Task: estimate the r2SCAN+rVV10 shifted to the HSE06 gap result for tetragonal ZnInAlSe<sub>4</sub> (space group I-4).
Answer: n<sub>∞</sub> 2.50, electronic dielectric constant 6.25, refractive index n (λ = 589 nm) 2.69, optical anisotropy Δn in the long-wavelength limit 0.000, birefringence at a wavelength of 589 nm 0.013 and threshold energy for direct absorption of 1 per micrometer 2.41 eV

Q: What does DFT (r2SCAN) give for monoclinic Sc<sub>4</sub>SbTeSe<sub>2</sub> (space group P2/m)?
A: The Bader partial charge averaged over Sc sites is 1.56 e, the Bader partial charge averaged over Sb sites is -1.66 e, the Bader partial charge averaged over Te sites is -1.36 e and the Bader partial charge averaged over Se sites is -1.62 e.